Calculated properties

CsCaHClF (space group Pmmm, #47) / LDA (remark: doubtful: it includes the strain energy of another functional's geometry) / mixing energy relative to CsCaHF₂ and CsCaHCl₂ in the P4/mmm structure: 52.14 meV atom⁻¹